## tetragonal InSc<sub>4</sub>N<sub>5</sub> (space group I4/m)
optB88-vdW results
hole mass (harmonic mean over directions): 0.446 m_e

## monoclinic AsOF (space group Cc), at 2 GPa
HSE06+D3 results
remark: doubtful: two programs disagree under rVV10
hole mass (harmonic mean over directions): 1.575 m_e

## orthorhombic Pb<sub>3</sub>O<sub>4</sub> (space group Pbam), under uniaxial strain of +1% in the [100] direction, other dimensions fixed
r²SCAN+rVV10 results
hole mass (harmonic mean over directions): 0.478 m_e
energy relative to the unstrained cell: 0.375 meV/atom
uniaxial stress, positive in tension: 0.661 GPa

## Rb2I3BrF2 (space group Amm2), Amm2 order with 0% unlike pairs
optB88-vdW results
hole mass (harmonic mean over directions): 1.105 m_e

## monoclinic Zn<sub>2</sub>Si<sub>2</sub>P<sub>3</sub>Sb (space group C2)
r²SCAN results
hole mass (harmonic mean over directions): 0.232 m_e

## rhombohedral SrTl<sub>2</sub>MoWO<sub>8</sub> (space group R3m)
GGA-PBEsol results
hole mass (harmonic mean over directions): 1.144 m_e

## C8H24N6NiO4 (space group P-1)
rVV10 results
remark: doubtful
hole mass (harmonic mean over directions): 3.685 m_e

## monoclinic CaClI (space group C2/m)
PBEsol+D3(BJ) results
hole mass (harmonic mean over directions): 0.865 m_e
shear modulus (Hill average): 8.21 GPa
Young's modulus (Hill average): 21.86 GPa
Poisson's ratio (Hill average): 0.331

## trigonal Ga<sub>2</sub>Al<sub>2</sub>PAs<sub>3</sub> (space group P3m1)
SCAN results
hole mass (harmonic mean over directions): 0.218 m_e

## C6H8Cl2N2Ni (space group P2/c)
HSE06 results
remark: doubtful
hole mass (harmonic mean over directions): 2.655 m_e

## orthorhombic K<sub>4</sub>AuI<sub>2</sub>Cl (space group Imma)
BEEF-vdW results
remark: doubtful
hole mass (harmonic mean over directions): 2.046 m_e

## triclinic C<sub>14</sub>H<sub>12</sub>N<sub>2</sub>S<sub>4</sub> (space group P-1)
rVV10 results
remark: doubtful
hole mass (harmonic mean over directions): 4.430 m_e